crystal & space group & system & functional & result \\
\hline
SrMn₂AsP & I4mm, #107 & 600 K & r²SCAN & κ-weighted median phonon group velocity for transport along the least conductive direction 1.9 km s⁻¹; τ_median of heat carriers along the axis of smallest κ 4.9 ps \\
MgPSeS₂ & C2/m, #12 & 300 K & r²SCAN+rVV10 & median vg (heat carriers, highest-κ direction) 2.7 km s⁻¹; τ_median of heat carriers along the axis of largest κ 17 ps \\
demicheleite-(Br) (BiSBr) & Pnma, #62 & 300 K & r²SCAN+rVV10 & κ-weighted median phonon group velocity for transport along the least conductive direction 0.83 km s⁻¹; τ_median of heat carriers along the axis of smallest κ 16 ps \\
CuGeS₃ & P2₁/m, #11 & 300 K & r²SCAN+rVV10 & median vg (heat carriers, highest-κ direction) 2.2 km s⁻¹; τ_median of heat carriers along the axis of largest κ 7.6 ps \\
SrGe₂O₅ & Cmce, #64 & 600 K & r²SCAN & κ-weighted median phonon group velocity for transport along the least conductive direction 2.1 km s⁻¹; τ_median of heat carriers along the axis of smallest κ 2.4 ps \\
Cu2InGaO4 & P-3m1 & at 600 K & r²SCAN & median vg (heat carriers, highest-κ direction) 3.4 km s⁻¹; τ_median of heat carriers along the axis of largest κ 9.5 ps \\
TiSnO₃ & P2₁/m, #11 & 300 K & r²SCAN+rVV10 & median vg (heat carriers, highest-κ direction) 2.1 km s⁻¹; τ_median of heat carriers along the axis of largest κ 4.0 ps \\
Sb₂Se₃ & P2₁/c, #14 & 300 K & r²SCAN+rVV10 & κ-weighted median phonon group velocity for transport along the least conductive direction 0.96 km s⁻¹; τ_median of heat carriers along the axis of smallest κ 20 ps \\
Ba₂Bi₂O₂Se₃ & C2/m, #12 & 600 K & r²SCAN+rVV10 & κ-weighted median phonon group velocity for transport along the least conductive direction 1.0 km s⁻¹; τ_median of heat carriers along the axis of smallest κ 5.8 ps \\
Tb₂Te₄O₁₁ & C2/c, #15 & 300 K & r²SCAN & κ-weighted median phonon group velocity for transport along the least conductive direction 1.5 km s⁻¹; τ_median of heat carriers along the axis of smallest κ 13 ps \\
SrHfTe₃ & C2/m, #12 & 300 K & r²SCAN+rVV10 & κ-weighted median phonon group velocity for transport along the least conductive direction 0.93 km s⁻¹; τ_median of heat carriers along the axis of smallest κ 20 ps \\
CuRuTeO₆ & C2/c, #15 & 300 K & r²SCAN & median vg (heat carriers, highest-κ direction) 2.5 km s⁻¹; τ_median of heat carriers along the axis of largest κ 8.5 ps \\
orthorhombic Nd₂TiO₅ & - & 300 K & r²SCAN & κ-weighted median phonon group velocity for transport along the least conductive direction 2.5 km s⁻¹; τ_median of heat carriers along the axis of smallest κ 26 ps \\
Sr₂ZnAs₂ & Cmc2₁, #36 & 600 K & r²SCAN+rVV10 & median vg (heat carriers, highest-κ direction) 1.9 km s⁻¹; τ_median of heat carriers along the axis of largest κ 3.4 ps \\
BaSnSi₂O₆ & Cmcm, #63 & 600 K & r²SCAN & κ-weighted median phonon group velocity for transport along the least conductive direction 2.2 km s⁻¹; τ_median of heat carriers along the axis of smallest κ 5.0 ps \\
SrAs2O6 & P63/mcm & at 600 K & r²SCAN & median vg (heat carriers, highest-κ direction) 2.9 km s⁻¹; τ_median of heat carriers along the axis of largest κ 5.4 ps \\
CsBe₂(BO₃)F₂ & R32, #155 & 300 K & r²SCAN & median vg (heat carriers, highest-κ direction) 3.2 km s⁻¹; τ_median of heat carriers along the axis of largest κ 1.2 ps \\
ScWN₃ & P2₁/m, #11 & 600 K & r²SCAN & κ-weighted median phonon group velocity for transport along the least conductive direction 2.0 km s⁻¹; τ_median of heat carriers along the axis of smallest κ 10 ps \\
CrSbO₄ & Cmmm, #65 & 300 K & r²SCAN+U & κ-weighted median phonon group velocity for transport along the least conductive direction 2.8 km s⁻¹; τ_median of heat carriers along the axis of smallest κ 22 ps \\
orthorhombic SiP & Cmc21 & at 600 K & r²SCAN+rVV10 & κ-weighted median phonon group velocity for transport along the least conductive direction 1.7 km s⁻¹; τ_median of heat carriers along the axis of smallest κ 46 ps \\
Ra3In2O5Cl2 & I4/mmm & at 300 K & r²SCAN & median vg (heat carriers, highest-κ direction) 1.8 km s⁻¹; τ_median of heat carriers along the axis of largest κ 9.3 ps \\
InSe₃ & P1, #1 & 300 K & r²SCAN+rVV10 & median vg (heat carriers, highest-κ direction) 1.2 km s⁻¹; τ_median of heat carriers along the axis of largest κ 6.4 ps \\
MnGeSe₃ & P2₁/m, #11 & 300 K & r²SCAN+rVV10 & κ-weighted median phonon group velocity for transport along the least conductive direction 1.4 km s⁻¹; τ_median of heat carriers along the axis of smallest κ 56 ps \\
NbS₂Br₂ & C2/m, #12 & 600 K & r²SCAN+rVV10 & κ-weighted median phonon group velocity for transport along the least conductive direction 1.3 km s⁻¹; τ_median of heat carriers along the axis of smallest κ 18 ps \\